Computed values

RuO4 adsorbed on Ir(111), with a quarter layer of O in fcc hollows (2×2), coverage 0.98 per nm², intact | r²SCAN+rVV10 (remark: a bond of the surface opens) | net Bader charge on the adsorbate -0.98 e | work function change on adsorption 0.34 eV